Calculated properties

Ba3ZrTi2O9 [Pmm2]; DFT-PBEsol; volume per atom 13.4 Å³/atom